compound & space group & functional & density of electronic states g(E) within roughly 0.4 eV on either side of the Fermi level [states/eV per atom] \\
\hline
Y2PtAl & P4/mmm & r²SCAN+SOC & 0.427 \\